{"formula": "fluorinated monoclinic HfO2(-111), with 18.3 F per nm²", "case": "surface Hf atom (bonded to 4 F and 4 O; 2.3 Å below the adsorbate-free surface's top heavy atom) beside intact adsorbed HF, coverage 0.76 per nm²", "xc": "r²SCAN on r²SCAN+rVV10 geometries", "remark": "the surface is metastable, as it has a lower form; a bond of the surface opens", "Bader charge of Hf (ground state) [e]": 2.75, "Bader charge of Hf (with the core hole, counting its charge) [e]": 2.93}